We ran r²SCAN+rVV10 on a free-standing (001) film of 6 cation layers cut from antipolar orthorhombic (Pbca) HfO2 (indexed on a 10.0 × 5.2 × 5.0 Å cell, bare, doped with 2 N for O and 1 O vacancy per 52 Å² cell, dopants in the second cation layer) (remark: not checked against measurements; includes a move of the O vacancy to the surface; the k-mesh can miss a band edge) and found that its dopant-side surface ionization potential is 6.96 eV, its ionization potential on the side away from the dopants is 7.09 eV, its electron affinity E_ea of the film face nearer the dopant atoms is 3.17 eV, its electron affinity of the far surface is 3.29 eV and its calculated energy gap (counting any surface states) is 3.8 eV.
When a free-standing (011) film of 8 cation layers cut from polar orthorhombic (Pca21) Hf0.5Zr0.5O2 (polar axis c, Hf and Zr in alternate planes, 1×2 cell, with 1 × (OH⁻ added on the positive face and H⁺ added on the negative face) per 75 Å² cell) is calculated with r²SCAN+rVV10 (remark: not checked against measurements; sensitive to the arrangement of H; the k-mesh can miss a band edge), the ionisation energy at the polarisation's negative face is 5.87 eV and the EA (negative polar face) is 2.54 eV.
We ran one-shot HSE06 on r²SCAN+rVV10 orbitals and geometries on a free-standing (001) film of 6 cation layers cut from monoclinic (P21/c) ZrO2 (2×1 cell, bare, doped with 1 La for Zr and 1 interstitial H per 54 Å² cell, dopants in the second cation layer) (remark: not checked against measurements; the k-mesh can miss a band edge) and found that its dopant-side surface ionization potential is 8.56 eV, its ionization potential on the side away from the dopants is 8.87 eV, its electron affinity E_ea of the film face nearer the dopant atoms is 3.07 eV, its electron affinity of the far surface is 3.38 eV and its calculated energy gap (counting any surface states) is 5.5 eV.